Crystal, Symmetry, Method, Volume [Å³/atom]
C14H18Br2At2N2, P-1, r2SCAN meta-GGA, 13.3